Simulation summary

Crystal, Case, Method, Remark, Result
"hydroxylated α-cristobalite SiO₂(101) (single silanols, 4.9 OH/nm²)", "reaction O-AlMe2* + MeNH2 → O-AlMe(NHMe)* + CH4 (co-reactant's ligand exchange; following O-H* + AlMe3 → O-AlMe2* + CH4; the grafted Al is bonded to one O and one OH of the surface), periodic cell with a 1.63 nm² cross section", HSE06-D3(BJ)//r²SCAN+rVV10, r2SCAN+rVV10 missed its lab check on barriers, activation barrier (from the adsorbed state) 0.99 eV; transition-state energy (relative to the separated reactants) -0.20 eV; reverse barrier (from the adsorbed products) 0.34 eV
"β-Si₃N₄(0001) (NH₂: 6.0 nm⁻², NH: 6.0 nm⁻²)", "etch step (*N)2(*NH)SiBr + HF(g) + H2O(g) → (*N)2SiBrF···*NH2 + H2O(g) (HF adding across the Si-N back bond (to *NH), with H2O as the proton's relay), periodic slab with a lateral area of 1.50 nm²", r²SCAN+rVV10, this method missed its lab check on barriers; a proton is already shared or passed in the adsorbed state, activation barrier (from the adsorbed state) 1.85 eV
Si(100)-(2×1):F with one F per dimer atom, "etch step F2(g) → F (on a further Si) + F (on the site's neighbour Si), with the surface's P-Si and Si-Si parted (the first reaction of F2 near the Si-Si back bond of (*Si)2(*SiF)SiF; doped with P; P in place of a subsurface Si, two bonds from the site), periodic slab with a lateral area of 1.18 nm²", r²SCAN+rVV10, "this method missed its lab check on barriers; another bond may react more easily; for very heavy doping, and the dopant's effect is uncertain by about 0.1 eV; no saddle was found", activation barrier (from the start of the path) 0.00 eV
2×2 adatom structure of clean Ge(111), "reaction SiH2Br2(g) → SiH2Br* + Br* (dissociative adsorption; SiH2Br goes to the Ge rest atom and Br to the Ge adatom) at an adatom and the nearest rest atom (bare Ge and bare Ge), 1.66 nm² slab cell", RPBE//r²SCAN+rVV10, r2SCAN+rVV10 missed its lab check on barriers, activation barrier (from the adsorbed state) 0.25 eV; transition-state energy (relative to the separated reactants) 0.50 eV; reverse barrier 1.00 eV; overall barrier (largest rise from any state to a later one) 0.50 eV
clean RuO₂(110), "reaction ZnEt2 → ZnEt* + Et* (dissociative adsorption), 1.18 nm² slab cell", r²SCAN+rVV10, this method missed its lab check on barriers; a lower path may exist; r2SCAN+rVV10's magnetism here may be an artefact, activation barrier (from the adsorbed state) 0.11 eV; transition-state energy (relative to the separated reactants) -1.58 eV; reverse barrier 0.92 eV; overall barrier (largest rise from any state to a later one) 0.11 eV
otherwise clean AlN(101̄0), "reaction OH* → O* + H* (decomposition of an adsorbed fragment; the group's H moves to a surface N atom that is three or more bonds from its site, and its O atom bonds to a surface Al atom that is two bonds from its site) at two bonded surface atoms (Al-OH and N-H), periodic cell with a 1.23 nm² cross section", r²SCAN+rVV10, this method missed its lab check on barriers, activation barrier 1.29 eV; reverse barrier 1.13 eV
Si₀.₅Ge₀.₅(100) 2×1 with a single Cl bonded to each dimer atom, "etch step (*Ge)(*Si)(*SiCl)GeCl + Cl(g) → (*Si)(*SiCl)GeCl2 + *Ge• (Cl• breaking the Ge-Ge back bond), at a site where one Ge atom starts bonded to Cl at 2.16, Si at 2.41, Si at 2.47, Ge at 2.44 Å, 1.22 nm² cell", rev-vdW-DF2//r²SCAN+rVV10, r2SCAN+rVV10 missed its lab check on barriers; a structure isn't fully relaxed; its electronic state is in doubt; one random arrangement of the alloy; other bonds change too; semilocal DFT tends to lower or remove radicals' barriers; the saddle may be that of another motion, activation barrier (from an intermediate) 0.36 eV; reverse barrier (from an intermediate) 1.34 eV; overall barrier (largest rise from any state to a later one) 0.36 eV
non-crystalline AlOF, "ligand transfer F* + Zn(C2H5)2 → C2H5* + ZnF(C2H5), which hands C2H5 to a top Al atom (originally bonded to 4 F and 2 O), lateral cell area of 1.39 nm²", HSE06-D3(BJ)//r²SCAN+rVV10, r2SCAN+rVV10 missed its lab check on barriers; one site of one small amorphous model; the starting site has a lower form, activation barrier (from the adsorbed state) 0.87 eV; transition-state energy (relative to the separated reactants) 0.13 eV; reverse barrier (from the adsorbed products) 0.26 eV
"wurtzite ZnO(101̄0) surface, hydroxylated to 3.0 terminal OH nm⁻² and 3.0 bridging OH nm⁻², with 3.0 H₂O nm⁻²", "reaction O-H* + MgCp2 → O-Mg(C5H5)* + CpH (first ligand exchange), 1.34 nm² slab cell", RPBE//r²SCAN+rVV10, r2SCAN+rVV10 missed its lab check on barriers; a higher saddle may lie on the way; other bonds change too, "activation barrier (from the adsorbed state) 0.27 eV; transition-state energy (relative to the separated reactants) 0.74 eV; reverse barrier (from the adsorbed products) 1.10 eV; overall barrier (largest rise from any state to a later one, desorption included) 0.74 eV"
non-crystalline Si₂N₂O, "reaction Si-O + CH3OH → Si-OCH3 + H-O of one molecule with one Si-O bond, 3 typical bonds, averaged", PBE0-D3(BJ) on r²SCAN+rVV10 geometries, "barely checked against measurements; a learned potential made the glass; probably about 0.2 eV too low, to judge by coupled cluster on molecules; at some sites the attacked bond doesn't fully break; at some sites a higher saddle may lie on the way; at some sites it includes the molecule's move from another atom, where it may react more easily", activation barrier (from the molecule's lowest state beside the bond) 2.29 eV
otherwise clean Ge(111)-2×2 with adatoms, "reaction Cl* + H* → HCl(g) (recombinative desorption) at an adatom and the nearest rest atom (Ge-Cl and Sn-H), 1.66 nm² cell", HSE06-D3(BJ)//r²SCAN+rVV10, r2SCAN+rVV10 missed its lab check on barriers, activation barrier 1.18 eV; reverse barrier (from the adsorbed products) 0.37 eV
fluorinated α-Al₂O₃(0001) with 15.3×10¹⁴ F/cm², "ligand transfer F* + Si(CH3)3(OCH3) → OCH3* + SiF(CH3)3, which hands OCH3 to a top Al atom (originally bonded to 3 O and 3 F), lateral cell area of 1.37 nm²", RPBE//r²SCAN+rVV10, r2SCAN+rVV10 missed its lab check on barriers; a surface atom is also pulled from its site, activation barrier (from the adsorbed state) 2.02 eV; transition-state energy (relative to the separated reactants) 2.27 eV; reverse barrier (from the adsorbed products) 0.83 eV
"GaAs(001)-β2(2×4), clean", "reaction AsH2C(CH3)3(g) → AsHC(CH3)3* + H* (dissociative adsorption) at the two atoms of one dimer (bare As and bare As), for a top dimer in a 2.55 nm² periodic cell", rev-vdW-DF2//r²SCAN+rVV10, r2SCAN+rVV10 missed its lab check on barriers; a higher saddle may lie on the way; the adsorbed state is at another site, activation barrier (from the adsorbed state) 2.37 eV